DFT results

PBEsol on HSE06 geometries gives P incorporated on the Al sublattice (P_Al) in 2H-AlN (charge -1, spin 1/2, about Cs symmetry, nucleus: Al with 4 N at 1.87 to 1.90 Å, 6.63 Å from the atom with the most spin, mean of 2 alike) (remark: this charge is never the stable one; rough, as it's sensitive to the k-mesh; the isotropic part lacks core polarization) an isotropic ²⁷Al hyperfine coupling a of 8.95 MHz and an axial ²⁷Al hyperfine coupling b (A∥ = a + 2b) of 0.27 MHz. r2SCAN on HSE06 geometries gives interstitial Ru in alpha-Al2O3 (space group R-3c) (charge +1, spin 1/2, about Ci symmetry, nucleus: Al with 6 O at 1.84 to 1.97 Å, 3.67 Å from the atom with the most spin, mean of 2 alike) (remark: the isotropic part lacks core polarization) an isotropic ²⁷Al hyperfine coupling a of 1.57 MHz and an axial ²⁷Al hyperfine coupling b (A∥ = a + 2b) of 0.38 MHz. DD-PBE0 on HSE06 geometries predicts that Al incorporated on the Ga sublattice paired with Mg incorporated on the Ga sublattice (Al_Ga–Mg_Ga) in wurtzite GaN (space group P63mc) (charge 0, spin 1/2, about C1 symmetry, nucleus: Al with 4 N at 1.85 to 1.91 Å, part of the defect, 3.8 Å from the atom with the most spin) (remark: may not be the lowest state of this charge; not fully relaxed; the cell is far too small for this state; the isotropic part lacks core polarization) has an isotropic ²⁷Al hyperfine coupling a of -3.80 MHz and an axial ²⁷Al hyperfine coupling b (A∥ = a + 2b) of 0.07 MHz. PBEsol on HSE06 geometries predicts that Al incorporated on the Hf sublattice paired with the Cu interstitial (Al_Hf–Cu_i) in monoclinic HfO2 (space group P21/c) (charge -1, spin 1/2, about C1 symmetry, nucleus: Al with 5 O at 1.84 to 2.00 Å and 1 Cu at 2.53 Å, part of the defect, 2.53 Å from the atom with the most spin) (remark: this charge is never the stable one; the isotropic part lacks core polarization) has an isotropic ²⁷Al hyperfine coupling a of -1.67 MHz and an axial ²⁷Al hyperfine coupling b (A∥ = a + 2b) of 0.23 MHz. r2SCAN on HSE06 geometries predicts that Al on Zr's site next to N on O's site in monoclinic ZrO2 (space group P21/c) (charge +1, spin 1/2, on the O site with 3 Zr at a mean 2.09 Å, about C1 symmetry, nucleus: Al with 4 O at 1.79 to 2.08 Å and 1 N at 1.93 Å, part of the defect, 1.93 Å from the atom with the most spin) (remark: this charge is never the stable one; the isotropic part lacks core polarization) has an isotropic ²⁷Al hyperfine coupling a of -30.2 MHz and an axial ²⁷Al hyperfine coupling b (A∥ = a + 2b) of 0.61 MHz. DD-PBE0 on HSE06 geometries gives Al on Sn's site next to F on O's site in rutile SnO2 (space group P42/mnm) (charge +1, spin 1/2, about Cs symmetry, nucleus: Al with 5 O at 1.85 to 2.04 Å, part of the defect, 2.04 Å from the atom with the most spin) (remark: the isotropic part lacks core polarization) an isotropic ²⁷Al hyperfine coupling a of -16.7 MHz and an axial ²⁷Al hyperfine coupling b (A∥ = a + 2b) of 0.98 MHz.